Computed values

When FeCo4Ni7 in P-1 (pair: Co Ni) is calculated with a learned potential, the energy cost of the most favorable two-atom site exchange from a machine learning interatomic potential, in cells relaxed by that potential and not by DFT is -0.03 eV and the E(lowest other ordering) − E(crystal) from an ML potential (ML-relaxed cells without DFT relaxation, smallest cells only unless clearly negative in another) is -1 meV atom⁻¹.
We ran a learned potential on sulvanite-type Cu3VSe4 (pair: Cu V) and found that its energy cost of the most favorable two-atom site exchange from a machine learning interatomic potential, in cells relaxed by that potential and not by DFT is 2.58 eV and its E(lowest other ordering) − E(crystal) from an ML potential (ML-relaxed cells without DFT relaxation, smallest cells only unless clearly negative in another) is 112 meV atom⁻¹.
We ran a learned potential on FeAlSi in I4mm (pair: Al Si) and found that its energy cost of the most favorable two-atom site exchange from a machine learning interatomic potential, in cells relaxed by that potential and not by DFT is 0.24 eV and its E(lowest other ordering) − E(crystal) from an ML potential (ML-relaxed cells without DFT relaxation, smallest cells only unless clearly negative in another) is -9 meV atom⁻¹.
We ran a learned potential on Hf2ZrN2 in R-3m (pair: Hf Zr) and found that its energy cost of the most favorable two-atom site exchange from a machine learning interatomic potential, in cells relaxed by that potential and not by DFT is 0.03 eV and its E(lowest other ordering) − E(crystal) from an ML potential (ML-relaxed cells without DFT relaxation, smallest cells only unless clearly negative in another) is 6 meV atom⁻¹.
When Ba3ZnNb2O9 in P-3m1 (pair: Nb Zn) is calculated with a learned potential, the energy cost of the most favorable two-atom site exchange from a machine learning interatomic potential, in cells relaxed by that potential and not by DFT is 1.42 eV and the E(lowest other ordering) − E(crystal) from an ML potential (ML-relaxed cells without DFT relaxation, smallest cells only unless clearly negative in another) is 37 meV atom⁻¹.
When KVMoO6 in Pnma (pair: Mo V) is calculated with a learned potential, the energy cost of the most favorable two-atom site exchange from a machine learning interatomic potential, in cells relaxed by that potential and not by DFT is 0.07 eV and the E(lowest other ordering) − E(crystal) from an ML potential (ML-relaxed cells without DFT relaxation, smallest cells only unless clearly negative in another) is 7 meV atom⁻¹.
We ran a learned potential on ordered Sn0.5Ge0.5 in F-43m and found that its energy cost of the most favorable two-atom site exchange from a machine learning interatomic potential, in cells relaxed by that potential and not by DFT is 0.14 eV and its E(lowest other ordering) − E(crystal) from an ML potential (ML-relaxed cells without DFT relaxation, smallest cells only unless clearly negative in another) is 3 meV atom⁻¹.
When La2Rh3Sn5 in Ibam (pair: Rh Sn) is calculated with a learned potential, the energy cost of the most favorable two-atom site exchange from a machine learning interatomic potential, in cells relaxed by that potential and not by DFT is 2.03 eV and the E(lowest other ordering) − E(crystal) from an ML potential (ML-relaxed cells without DFT relaxation, smallest cells only unless clearly negative in another) is 100 meV atom⁻¹.